Simulation summary

We ran r2SCAN+rVV10 on O and S on each other's sites in Te2SO7 [Pmn21, #31] (charge: 0) (remark: ends as another defect, in which an exchanged atom lies far from the site that it was given) and found that its antisite pair formation energy (nearby sites) is 9.48 eV.